Computed values

* clean W(110) vs. a-Si3N4 bearing 4.3 NH2/nm² and 4.3 NH/nm², initial uptake of Mo(CO)6 after the inhibitor 3-hexyne (100 Pa; a full layer wherever it stays), precursor at 10 Pa: transition-state theory on rev-vdW-DF2//r2SCAN+rVV10 (no better than guessing on published processes) (remark: this method missed its lab check on sticking probabilities; first steps on ideal surfaces, not a film's selectivity; one patch of a glass that a learned potential made; the slab has a lower form; this approach missed its lab check on selectivity; uptake on W(110) is rough) log10(R_W(110)/R_Si3N4) for uptake at 150 °C -18.1, log10(R_W(110)/R_Si3N4) for uptake at 250 °C -15.5